Calculated properties

Crystal  Space group  Case  Functional  Quadrupole splitting (Au) [mm/s]  Field gradient Vzz (Au) [×10²¹ V/m²]  Field gradient's asymmetry (Au)
AuSn5P4  I4/mmm  Au-197 Mossbauer data  r2SCAN meta-GGA  0.08  0.76  0.00